First-principles data

formula, case, method, remark, zero-point correction to the co-adsorption energy of both molecules before reaction [eV]
OH-functionalized amorphous SiO2 at 4.1 OH/nm², "etch step (*O)3SiF + HCl(g) + NH3(g) → (*O)2SiClF + *OH + NH3(g) (HCl breaking the Si-O back bond, with NH3 as the proton's relay), cleavage of the 1.63 Å bond of the Si initially coordinated by F at 1.58 Å and O at 1.60, 1.61 and 1.63 Å, cell area 1.45 nm²", r2SCAN+rVV10, "a proton is already shared or passed in the adsorbed state; one patch of a glass that a learned potential made; one site of one small amorphous model; the reference surface relaxed to a lower form; the surface is metastable, as it has a lower form", 0.25